Calculated properties

Q: What does r2SCAN on HSE06 geometries give for the In–vacancy pair in diamond cubic Si (Fd-3m) (charge -2, spin 1/2, about C2h symmetry, nucleus: Si with 4 Si at 2.35 to 2.37 Å, 2.35 Å from the atom with the most spin, mean of 4 alike) (remark: the isotropic part lacks core polarization)?
A: The ²⁹Si isotropic hyperfine coupling constant is -0.20 MHz and the anisotropic ²⁹Si hyperfine constant b (A∥ = a + 2b) is -2.20 MHz.